DFT results

DFT (r2SCAN) run on orthorhombic La2PtCu3 (Pmm2) finished: mean Bader charge (La) = 1.53 e, mean Bader charge (Pt) = -1.38 e, mean Bader charge (Cu) = -0.56 e
r2SCAN+rVV10 run on monoclinic ZrNbTe3 (C2/m) finished: mean Bader charge (Zr) = 1.61 e, mean Bader charge (Nb) = 0.95 e, mean Bader charge (Te) = -0.85 e
DFT (r2SCAN) run on CaPdAgIn (F-43m) finished: mean Bader charge (Ca) = 1.36 e, mean Bader charge (Pd) = -0.92 e, mean Bader charge (Ag) = -0.55 e, mean Bader charge (In) = 0.12 e
DFT (r2SCAN) run on orthorhombic Ti4CBi2 (Pbam) finished: mean Bader charge (Ti) = 1.24 e, mean Bader charge (C) = -2.34 e, mean Bader charge (Bi) = -1.32 e
r2SCAN+rVV10 run on tetragonal K3ZnCl5 (I4/mcm) finished: mean Bader charge (K) = 0.87 e, mean Bader charge (Zn) = 1.16 e, mean Bader charge (Cl) = -0.75 e
DFT (r2SCAN) run on Mg3Ni2Cu (Cmmm) finished: mean Bader charge (Mg) = 1.56 e, mean Bader charge (Ni) = -1.66 e, mean Bader charge (Cu) = -1.36 e
r2SCAN+rVV10 run on triclinic C13H17ClN2O (P-1) finished: mean Bader charge (C) = 0.21 e, mean Bader charge (H) = 0.10 e, mean Bader charge (O) = -1.12 e, mean Bader charge (N) = -1.31 e, mean Bader charge (Cl) = -0.77 e
DFT (r2SCAN) run on orthorhombic Y3Zn3Ge2 (Cmcm) finished: mean Bader charge (Y) = 1.66 e, mean Bader charge (Zn) = -0.71 e, mean Bader charge (Ge) = -1.43 e
r2SCAN+rVV10 run on orthorhombic La2BiAs3 (Imm2) finished: mean Bader charge (La) = 1.68 e, mean Bader charge (Bi) = 0.69 e, mean Bader charge (As) = -1.35 e
DFT (r2SCAN) run on orthorhombic Hf4AgN2 (Cmcm) finished: mean Bader charge (Hf) = 1.48 e, mean Bader charge (Ag) = -1.87 e, mean Bader charge (N) = -2.02 e
DFT (r2SCAN) run on monoclinic Ti6CO3N2 (C2/m) finished: mean Bader charge (Ti) = 1.72 e, mean Bader charge (C) = -2.06 e, mean Bader charge (O) = -1.47 e, mean Bader charge (N) = -1.91 e
r2SCAN+U run on orthorhombic Ac2FeSbO7 (Imma) finished: mean Bader charge (Fe) = 1.95 e, mean Bader charge (Ac) = 2.28 e, mean Bader charge (Sb) = 3.01 e, mean Bader charge (O) = -1.36 e
DFT (r2SCAN) run on orthorhombic ZrW14Mo (Cmmm) finished: mean Bader charge (Zr) = 1.26 e, mean Bader charge (W) = -0.09 e, mean Bader charge (Mo) = 0.06 e
DFT (r2SCAN) run on cubic Ba2CaOsO6 (Fm-3m) finished: mean Bader charge (Ba) = 1.60 e, mean Bader charge (Ca) = 1.56 e, mean Bader charge (Os) = 2.56 e, mean Bader charge (O) = -1.22 e
DFT (r2SCAN) run on orthorhombic Ti2NiN (Cmcm) finished: mean Bader charge (Ti) = 1.48 e, mean Bader charge (Ni) = -1.08 e, mean Bader charge (N) = -1.88 e
DFT (r2SCAN) run on tetragonal Ti2MnNiPt2Ga2 (P-4m2) finished: mean Bader charge (Ti) = 1.43 e, mean Bader charge (Mn) = 0.35 e, mean Bader charge (Ni) = -0.32 e, mean Bader charge (Pt) = -1.53 e, mean Bader charge (Ga) = 0.08 e